First-principles data

crystal & space group & case & method & remark & result \\
\hline
Si3N4 on the polar faces of GaN & - & N atom (bonded to 2 Si at 1.65 to 1.66 Å with an angle of 142°; 3.3 Å from the defect's centre; 2.1 Å into the amorphous Si3N4 from the interface at the N face (000-1) of GaN) at an N vacancy (charge +1; 5.3 Å into the amorphous Si3N4 from the interface at the N face (000-1) of GaN) in a stack & PBEsol ΔSCF on HSE06 geometries & atoms' shifts narrowly missed their lab check; one small model of the interface; includes a wider rearrangement of the stack; atoms move off their sites; a bond of the stack has broken & defect-induced shift in the N 1s binding energy of the same atom -1.92 eV; N 1s core-level shift in the initial-state approximation, with respect to the same atom in the absence of the defect -1.84 eV; N 1s ΔBE, final-state part (with defect minus without, same atom) -0.08 eV \\
amorphous multicomponent oxide with In, Ga and Zn cations in a mole ratio of 1:1:2 & - & H atom (neighbours Ga at 1.65 Å (which has 3 O), Zn at 1.96 Å (3 O); nearest O at 2.80 and 2.90 Å) at an O vacancy holding two H (charge +2; as one H on metal and a hydroxyl; the missing O was bonded to 1 Ga and 2 Zn; nearest metals Ga at 1.9 Å, Zn at 2.0 Å, Zn at 2.5 Å, Ga at 3.3 Å and Zn at 3.4 Å) & HSE06 on r2SCAN geometries & such values missed their lab check, which had only other elements; a learned potential made the glass & ²H quadrupole coupling C_Q (eQV_zz/h) 0.063 MHz; EFG asymmetry parameter η 0.15 \\
HfSiO4 & I41/amd & B on Si's site next to Ti on Hf's site, in its lowest form at each charge & DD-r2SCAN & the pair may not be bound; the supercell may bias an open shell's anisotropy; not checked against measurements & dE_f/dε_∥ ((001) biaxial strain, tension positive, charge state -2, E$_F$ = E$_{VBM}$) 82 meV/%; lowest slope of formation energy vs. tensile strain among defect orientations, uniaxial stress along [100], charge -2, Fermi level at the valence band maximum 32 meV/%; max ∂E$_{form}$/∂ε for [100] uniaxial stress, tension positive, maximum taken over orientations, charge state q = -2, ε$_F$ = VBM 46 meV/% \\
step AlH(CH$_3$)$_2$* + CuI* → AlH(CH$_3$)$_2$I* + Cu* on θ-CuAl$_2$(101) terminated by Al/Cu & - & - & harmonic transition-state theory on optB88-vdW//rev-vdW-DF2 & the same calculation in rev-vdW-DF2 missed its lab check on barriers & log10(k$_f$/s⁻¹) at 200 °C, per site at unit coverages 6.9; log10(k$_f$/s⁻¹) at 300 °C, per site at unit coverages 7.8; log10(k$_f$/s⁻¹) at 400 °C, per site at unit coverages 8.5 \\
amorphous Ga$_2$O$_3$ (a-Ga$_2$O$_3$) & - & O atom (neighbours Ga at 1.79 Å (which has 4 O), Ga at 1.88 Å (5 O), Ga at 1.99 Å (5 O); 1.44 Å from the defect) at an O vacancy (charge +2; the missing O was bonded to 3 Ga; nearest metals Ga at 1.6 Å, Ga at 2.1 Å, Ga at 2.2 Å, Ga at 3.1 Å and Ga at 3.3 Å), 1 eV broadening, energies calibrated against the measured ZnO peak & r2SCAN with a full core hole & not checked against measurements; a learned potential made the glass; includes a lasting rearrangement of the glass & oxygen K-edge photoabsorption cross section at peak 1 of 3 1.52 Mb; O K-edge absorption cross section at the 2nd of 3 peaks 0.63 Mb; σ$_{abs}$ at the 3rd of 3 O K-edge peaks 0.46 Mb \\
w-aluminum nitride & - & zirconium–nitrogen defect pair (Zr$_{Al}$–N$_{i}$), charge -1, spin 1/2, about C1 symmetry, nucleus: Al with 5 N at 1.89 to 1.97 Å, 1.89 Å from the atom with the most spin & PBEsol on HSE06 geometries & this charge is never the stable one; the isotropic part lacks core polarization & ²⁷Al Fermi contact coupling A$_{iso}$ -20.1 MHz; ²⁷Al anisotropic hyperfine constant b (A∥ = a + 2b) 2.05 MHz \\
gaseous EtCp & - & name: ethylcyclopentadienyl radical & G0W0@ωB97X-D3(BJ)//ωB97X-D3(BJ) & not checked against measurements & vertical ionization energy from occupied level 7 (counted from the HOMO, degenerate levels as one) 12.9 eV; vertical ionization energy from occupied level 8 (counted from the HOMO, degenerate levels as one) 13.0 eV; vertical ionization energy from occupied level 9 (counted from the HOMO, degenerate levels as one) 13.7 eV; vertical ionization energy from occupied level 10 (counted from the HOMO, degenerate levels as one) 13.9 eV; vertical ionization energy from occupied level 11 (counted from the HOMO, degenerate levels as one) 14.6 eV; vertical ionization energy from occupied level 12 (counted from the HOMO, degenerate levels as one) 15.7 eV \\
clean germanium (100) surface with p(2×2) dimer buckling & - & band of the skeletal bend at N bonded to two C and Ge (mixed with the Ge-N stretch of N bonded to two C and Ge; motion of the slab's own bonds; one mode per cell) at the reacting site after the step SiMe3(NMe2) → SiMe3* + NMe2*, in-plane cell area of 1.3 nm² & r2SCAN+rVV10 & the product may have lower forms & harmonic frequency 355 cm-1; harmonic vibrational frequency upon H-to-D isotopic substitution 310 cm-1 \\